monoclinic GaAlO3(001) slab, t_film = 11.0 Å | GGA-PBE | electron affinity χ 5.11 eV
Ba2S3 in I41md, (110) surface, 6.2 Å film | optB88-vdW | electron affinity χ 2.52 eV
matlockite-type SrFBr(100) slab in P4/nmm, t_film = 8.4 Å | GGA-PBE | electron affinity χ 1.69 eV
ordered In0.5Al0.5P(100) slab in P-4m2, t_film = 18.0 Å | r²SCAN | electron affinity χ 4.16 eV
zinc blende mercury telluride(110) slab, t_film = 9.2 Å | GGA-PBE | electron affinity χ 4.10 eV [experiment: HgTe (F-43m): electron affinity 5.5 eV]
wurtzite gallium phosphide(11-20) slab, t_film = 7.8 Å | HSE06@PBE | electron affinity χ 3.54 eV [experiment: GaP (F-43m): electron affinity 3.7 eV]
A-type Y2O3 in P-3m1, (0001) surface, 11.6 Å film | HSE06@PBE | electron affinity χ 1.66 eV [experiment: Y2O3 (Ia-3): electron affinity 1.84 eV]
Ge2SiH, sheet, with Br for the outermost H | GGA-PBEsol | electron affinity χ 4.74 eV
Al1 As1 Ga1 Sb1(11-20) slab in P3m1, t_film = 6.3 Å | HSEsol | electron affinity χ 4.53 eV
Al1 N3 Sc2(001) slab in I4/mmm, t_film = 6.5 Å | DFT-LDA | electron affinity χ 2.76 eV
K2 O7 Pb2 Si2(10-10) slab in P-3, t_film = 14.9 Å | GGA-PBEsol | electron affinity χ 1.65 eV
rutile MgF2 in P42/mnm, (100) surface, 4.7 Å film | HSE06@PBE | electron affinity χ 2.70 eV
Pb1 Sn1 Te2, (110) surface slab, t_film ≈ 10 Å, surface ∥ parent {100}_cubic | r2SCAN+rVV10 | electron affinity χ 3.77 eV
ordered Al0.5Ga0.5As(100) slab in P-4m2, t_film = 10.2 Å | DFT-LDA | electron affinity χ 4.42 eV
InGaN2 in Pmc21, (010) surface, 11.7 Å film | GGA-PBEsol | electron affinity χ 4.63 eV
Ta2O5 (tantala) in Cmmm, (110) slab, t_film = 11.0 Å | GGA-PBEsol | electron affinity χ 4.13 eV [experiment: Ta2O5 (phase not stated): electron affinity 3.3 eV]